Calculated properties

crystal	system	theory	remark	standard Gibbs energy difference (products − reactants) at 25 °C [kJ mol⁻¹]
aqueous conversion of [Zr(C2H5O2)(OH)3(H2O)] (distorted octahedral, singlet, ligand bound by 1 alcohol O and 1 alcohol OH, protonated at coordinated alcohol O) to [Zr(C2H6O2)(OH)4(H2O)] (octahedral, singlet, ligand bound by 1 alcohol OH, protonated at alcohol O and coordinated alcohol O)	balanced by liquid water; ligand, in any protonation state: ethylene glycol	r2SCAN-D4/SMD//B3LYP-D4 with no outer waters	not checked against measurements	13.4
aqueous conversion of [La(HO2)(OH)(H2O)6]⁺ (distorted capped square antiprismatic, singlet, ligand bound by 1 O and 1 OH, protonated at coordinated O) to [La(HO2)(OH)(H2O)5]⁺ (square antiprismatic, singlet, ligand bound by 1 O and 1 OH, protonated at coordinated O)	balanced by liquid water; ligand, in any protonation state: peroxide	PBE0-D3(BJ)/SMD//B3LYP-D4 with no outer waters	not checked against measurements	-7.1
aqueous conversion of [Co(C7H6N2)(H2O)5]²⁺ (octahedral, quartet, ligand bound by 1 ring N, protonated at ring N) to [Co(C7H6N2)(H2O)4]²⁺ (trigonal bipyramidal, quartet, ligand bound by 1 ring N, protonated at ring N)	balanced by liquid water; ligand, in any protonation state: benzimidazole	PBE0-D3(BJ)/SMD//B3LYP-D4 with no outer waters	not checked against measurements	13.6
aqueous conversion of [CoF2(H2O)4] (octahedral, quartet) to [CoF2(H2O)2] (tetrahedral, quartet)	balanced by liquid water	PBE0-D3(BJ)/SMD//B3LYP-D4 with no outer waters	not checked against measurements	-6.1
the aqueous conversion of [Ti(C7H5O2)(OH)3(H2O)2] (distorted octahedral, singlet, ligand bound by 1 carboxyl O) to [Ti(C7H5O2)(OH)3(H2O)] (octahedral, singlet, ligand bound by 2 carboxyl O)	balanced by liquid water; ligand, in any protonation state: benzoate	ωB97M-V/SMD//B3LYP-D4 with no outer waters	not checked against measurements	-8.1
aqueous conversion of [VO(C2HO4)(OH)(H2O)2]⁺ (distorted octahedral, singlet, ligand bound by 2 carboxyl O, protonated at carboxyl O) to [VO(C2HO4)(OH)(H2O)3]⁺ (octahedral, singlet, ligand bound by 1 carboxyl O, protonated at carboxyl O)	balanced by liquid water; ligand, in any protonation state: oxalate	r2SCAN-D4/SMD//B3LYP-D4 with no outer waters	not checked against measurements	18.0
aqueous conversion of [Ge(C6H4O2)(OH)2(H2O)] (trigonal bipyramidal, singlet, ligand bound by 2 phenolic O) to [Ge(C6H4O2)(OH)2] (tetrahedral, singlet, ligand bound by 2 phenolic O)	balanced by liquid water; ligand, in any protonation state: catecholate	LC-ωPBE-D3(BJ)/SMD//B3LYP-D4 with no outer waters	not checked against measurements	4.0
aqueous conversion of [Ce(C5H7O2)(OH)(H2O)5]⁺ (dodecahedral, doublet, ligand bound by 2 carbonyl O) to [Ce(C5H7O2)(OH)(H2O)3]⁺ (octahedral, doublet, ligand bound by 2 carbonyl O)	balanced by liquid water; ligand, in any protonation state: acetylacetonate	LC-ωPBE-D3(BJ)/SMD//B3LYP-D4 with no outer waters	not checked against measurements	-12.9